DFT results

crystal, space group, case, method, remark, result
dimolybdenum nitride, I41/amd, "isolated 0.4 nm thick (001) slab, 6 ML thick", PBEsol + non-self-consistent spin-orbit coupling on rescaled r2SCAN geometries, -, "electronic density of states at the Fermi energy, N(EF) 0.712 states/(eV atom)"
"aqueous conversion of [Zn(SO4)(OH)(H2O)4]⁻ (octahedral, singlet, ligand bound by 1 sulfuryl O) to [Zn(SO4)(OH)(H2O)3]⁻ (trigonal bipyramidal, singlet, ligand bound by 1 sulfuryl O)", -, "balanced by liquid water; ligand, in any protonation state: sulfate", ωB97M-V/SMD//B3LYP-D4 with 12 explicit outer waters and a learned potential's vibrations, not checked against measurements; unsure by about 10 kJ/mol, ΔG°(25 °C) 10.0 kJ mol⁻¹